(110) tetragonal ScZrZn2 surface (space group P4/mmm), film 11.5 angstroms in thickness / rev-vdW-DF2 / work function: 4.06 eV
triclinic Hg2OCl (space group P-1) / DFT-HSE06 / theoretical widest gap near the Fermi level: 2.745 eV / theoretical gap between filled and empty levels: 2.745 eV
Mg8Ag6Sn, (10-11)-oriented slab, slab thickness of about 13 Å, indexed in the ordered cell, Ag atoms nearest the surface replaced with Li / DFT-PBEsol / mean distance to the nearest neighbour: 2.769 Å / height between the outermost atoms: 11.65 Å / distance from a replaced site to the nearest atom of the rest of the film: 2.905 Å
tetragonal Ag3Cu (space group P4/nmm), substitutional gold impurity at the silver site (site 3 of 3), 1 of 24 replaced / r2SCAN+SOC / density of states within about 0.4 eV of the Fermi level: 0.281 states/eV per atom
monoclinic SnTeS4 (space group P2/m), 2D sheet, 4 layers thick / optPBE-vdW / theoretical band gap: 0.76 eV
(001) orthorhombic Pt3Sn2 surface (space group Pnma), film 8.8 angstroms in thickness / DFT-PBEsol / surface energy: 0.96 J/m²
(110) orthorhombic SrCaAuN surface (space group Cmcm), film 10.8 angstroms in thickness / DFT (LDA) (remark: doubtful: it includes the strain energy of another functional's geometry) / surface energy: 1.11 J/m²
VMoRu (space group P4/nmm), (100) surface, 7.5 Å film / DFT-HSE06 (remark: doubtful: it includes the strain energy of another functional's geometry) / surface energy: 3.18 J/m²
monoclinic Ir3PtNi4Si8 (space group Pm), neutral iridium vacancy (next to 4 Ir and 6 Si), relative to the pure elements, supercell of 32 atoms / DFT (LDA) (remark: doubtful: it includes the strain energy of another functional's geometry) / formation energy: 1.94 eV
ZrRuSb (space group F-43m) / DFT-r2SCAN / formation energy: -0.67 eV per atom
orthorhombic BaNi2Si (space group Pmmn) / PBEsol+DMFT / largest lasting moment of a d shell in the paramagnet: 0.053 μB / largest instantaneous moment of a d shell: 0.944 μB / mass enhancement of the quasiparticles: 1.178
Ti3AlB4 (space group Pmmm), neutral B vacancy (8-fold site), 32-atom cell / DFT-r2SCAN / mean outward shift of the defect site's first shell of neighbours: 0.055 Å / largest shift of a host atom: 0.057 Å
rhombohedral Rb2KCu3As2 (space group R-3m), neutral copper vacancy, 32-site supercell / DFT-PBEsol / theoretical widest gap near the Fermi level: 0.718 eV / theoretical gap between filled and empty levels: 0.000 eV
WSe3O12 (space group C2) / RPA@r2SCAN / formation energy: -0.63 eV per atom
monoclinic Ga2Al2AsSb3 (space group Cm) / PET-MAD-S 1.6 (machine-learned potential) / bulk modulus: 54 GPa
TaGaOCl4 (space group C2), sheet, 2 layers / DFT-PBEsol / ionization energy: 7.00 eV
monoclinic Zn3Cd5S8 (space group Pm) / DFT-HSE06 / theoretical band gap: 2.43 eV
WCr (space group P4/nmm) / BLYP / theoretical band gap: 0.00 eV
rhombohedral RbKSr2I6 (space group R3), substitutional tellurium impurity at the iodine site (site 1 of 2), 1 of 18 replaced / DFT-PBEsol / net spin moment of the cell: 1 μB / largest spin moment on one atom: 0.647 μB
rhombohedral Ba3NiO4 (space group R-3c) / DFT-r2SCAN / theoretical gap between filled and empty levels: 1.140 eV
tetragonal barium magnesium disilicate (space group P-42_1m) / DFT-HSE06 / formation energy: -3.13 eV per atom
(11-20) rhombohedral MgCdHg3S5 surface (space group R3m), film 8.3 angstroms in thickness / r2SCAN+D3(BJ) / surface energy: 0.47 J/m²
trigonal W2S2SeTe (space group P3m1), substitutional iodine impurity at the tellurium site (site 2 of 2), 1 of 6 replaced / rVV10 (remark: doubtful) / net spin moment of the cell: 0.123 μB / largest spin moment on one atom: 0.018 μB
(11-20) trigonal Mg6Ir2Ag surface (space group P-3m1), film 6.8 angstroms in thickness / DFT-r2SCAN / surface energy: 1.16 J/m²
tetragonal LaCu2Bi2S2O4 (space group I4/mmm), neutral antisite copper on the sulfur sublattice, relative to the pure elements, supercell of 33 atoms / PET-MAD-S 1.6 (machine-learned potential) (remark: doubtful: it includes the strain energy of another functional's geometry) / formation energy: 2.18 eV
rock salt hafnium mononitride, substitutional antimony impurity at the hafnium site, 1 of 27 replaced / r2SCAN+SOC / density of states within about 0.4 eV of the Fermi level: 0.281 states/eV per atom
orthorhombic copper zinc silicon sulfide (space group Pmn2_1), substitutional iodine impurity at the sulfur site (site 2 of 3), 1 of 16 replaced / DFT-HSE06 / lattice constant a: 7.386 Å / lattice constant b: 6.509 Å / lattice constant c: 6.314 Å / mean distance from the doped site to its 4 nearest neighbours: 2.670 Å / change in volume per atom: 3.509 %
tetragonal Y3Pt2Ni (space group P4/mmm) / HISS / bulk modulus: 106 GPa
trigonal Hf3PtSe8 (space group P-3m1), neutral hafnium vacancy (site 2 of 2), 36-site supercell / rVV10 / density of states within about 0.4 eV of the Fermi level: 0.366 states/eV per atom
NiCu2Al (space group I4/mmm), (100) surface, 7.0 Å film / PET-OMAD-S (machine-learned potential) / surface energy: 2.05 J/m²
In2Ga5Sb7 (space group Cm), Te substituting for Sb (site 1 of 7), 7.14% Te / N12 / theoretical gap between filled and empty levels: 0.000 eV
(100) monoclinic KAgF5 surface (space group C2/m), film 4.2 angstroms in thickness / DFT-r2SCAN / theoretical band gap: 0.00 eV